DFT-HSE06 gives a neutral Na vacancy in Na3Ba3PBi2 (P31m) (27-atom cell, from the pure elements) (remark: doubtful: it includes the strain energy of another functional's geometry) a formation energy of 1.5 eV.
r2SCAN+rVV10 gives the (10-10) facet of rhombohedral LaRu2NiGa4 intermetallic (R-3m, rhombohedral) (4.8 Å thick film) (remark: doubtful: it includes the strain energy of another functional's geometry) a surface energy of 1.6 J/m2.
DFT-PBEsol predicts that the (110) facet of cubic TiRuRhIn intermetallic (F-43m, cubic) (4.4 Å thick film) has a surface energy of 1.9 J/m2.
revTPSS predicts that a neutral sulfur vacancy defect in trigonal ordered HfS0.5Se1.5 (P3m1, trigonal) (24-atom host supercell, chemical potentials taken from the elemental phases) (remark: doubtful: it includes the strain energy of another functional's geometry) has a formation energy of 4.2 eV.
DFT-PBEsol predicts that hexagonal Ir3Zn intermetallic (P-6m2, hexagonal) has an elastic Debye temperature of 375.7 K.
r2SCAN+rVV10 gives Ta substituting for Cr (site 3 of 3) in Ba5Cr5O14 (P-3m1) (1 in 5) (remark: not the ground state) a substitution energy of -2.8 eV.
DFT-PBEsol gives NdIrP (I41md) a volume of 19 Å³/atom.
PET-MAD-S 1.6 (machine-learned potential) predicts that a neutral scandium vacancy defect (next to 4 Ga and 4 Zn) in tetragonal Sc3Zn2Ga intermetallic (P4/mmm, tetragonal) (24-atom host supercell, chemical potentials taken from the elemental phases) has a formation energy of 1.5 eV.